Simulation summary

Pb5CdS5Te [#1] / PBE / cell parameter a: 4.302 Å / unit-cell parameter b: 7.350 Å / cell length c: 11.51 Å
EuMnCoAs2 (100) surface [#119], slab thickness = 3.9 Å / PBEsol (remark: doubtful) / net spin moment: 1.8 μB/atom